First-principles data

## VTe₄ [P4/mcc], F in an interstitial position
r2SCAN+rVV10 results
remark: with the framework broken
F binding energy (one added atom): 1.65 eV